DFT results

[HSE06 on r²SCAN geometries] amorphous In-Zn oxide (In:Zn = 5:1), In atom (bonded to 5 O; 2.50 Å from the defect) at an O vacancy holding two H (charge 0; as two H on metals; the missing O was bonded to 3 In; nearest metals In at 1.8 Å, In at 2.3 Å, In at 2.4 Å, In at 3.1 Å and In at 3.3 Å) (remark: such values missed their lab check, which had only other elements; a learned potential made the glass): ¹¹⁵In NQCC (C_Q) = -177 MHz
[HSE06 on r²SCAN geometries] amorphous In2O3, In atom (bonded to 6 O at 2.01 to 2.60 Å), defect-free, melt-quenched sample 5 (remark: such values missed their lab check, which had only other elements; a learned potential made the glass): ¹¹⁵In NQCC (C_Q) = -411 MHz
[r2SCAN] amorphous In-Zn oxide (In:Zn = 2:1), In atom (bonded to 5 O; to 6 O without the defect; 2.35 Å from the defect) at an O vacancy (charge +2; the missing O was bonded to 4 In; nearest metals In at 2.3 Å, In at 2.4 Å, In at 2.5 Å, In at 2.8 Å and Zn at 3.4 Å) (remark: such values missed their lab check, which had only other elements; a learned potential made the glass): ¹¹⁵In NQCC (C_Q) = -204 MHz, quadrupole asymmetry parameter η = 0.39